Computed values

Calculations on an O atom (bonded to 3 In and 1 Zn; 3.21 Å from the defect) at an O vacancy holding two H (charge +2; as one H on metal and a hydroxyl; the missing O was bonded to 2 In and 1 Ga; nearest metals Ga at 1.8 Å, In at 2.3 Å, In at 2.4 Å, Ga at 3.2 Å and In at 3.4 Å) in low-density non-crystalline InGaZnO₄ (mass density 5.24 g/cm³) with r2SCAN (remark: such values missed their lab check; a learned potential made the glass; the sign means little, as η is near 1) yield a NQCC C_Q for ¹⁷O of -2.37 MHz and an electric field gradient asymmetry parameter of 0.94.